First-principles data

## La3Fe2B2N3 (I4/mmm)
DFT-PBEsol results
bulk modulus B: 156 GPa

## Ca2Cu3O5 (Cmmm)
DFT-PBEsol results
bulk modulus B: 125 GPa

## Al2CuNi (Fm-3m)
PET-OMat-S (machine-learned potential) results
bulk modulus B: 140 GPa

## Mn4Cr3 (I4/mmm)
MEAM (force field) results
bulk modulus B: 152 GPa

## Zn2CoSc3 (P4/mmm)
DFT-PBEsol results
bulk modulus B: 94 GPa

## ZrMnPt2 (I-4m2)
PET-OMat-S (machine-learned potential) results
bulk modulus B: 146 GPa

## Sr2SeI2 (C2/m)
r2SCAN+D3(BJ) results
bulk modulus B: 18 GPa

## CsRbMgMnF6 (Pmmm)
DFT-PBEsol results
bulk modulus B: 71 GPa